First-principles data

Within r2SCAN+rVV10, CsKTcI6 (P312) is found to have an energy offset ΔE to the next same-spin valence band of 0.00 eV.
Sc5Mg4Hf (P4/mmm) was studied in r²SCAN, where its Sc 3d partial density of states at the Fermi level per eV per Sc atom equals 1.16 and its Hf 5d partial density of states at the Fermi level per eV per Hf atom equals 0.83.